1. monoclinic ZrO2 (P21/c), Cl on O's site next to Ga on Zr's site, charge -1, spin 1/2, on the O site with 3 Zr at a mean 2.09 Å, about C1 symmetry, nucleus: Zr with 6 O at 2.12 to 2.29 Å and 1 Cl at 2.51 Å, with the most spin: r2SCAN on HSE06 geometries (remark: not checked against measurements; this charge is never the stable one) C_Q(⁹¹Zr) -19.6 MHz
2. ZrHfO4 (Pc, #7), complex formed by a substitutional titanium impurity at the hafnium site and a substitutional lanthanum impurity at the hafnium site (TiHf–LaHf), polar orthorhombic phase, Hf and Zr in alternate (001) planes, charge 0, spin 1/2, about C1 symmetry, nucleus: Zr with 7 O at 2.03 to 2.24 Å, 3.21 Å from the atom with the most spin: HSE06 hybrid DFT (remark: not checked against measurements; a lower, rearranged state exists) C_Q(⁹¹Zr) -31.0 MHz, η_EFG 0.75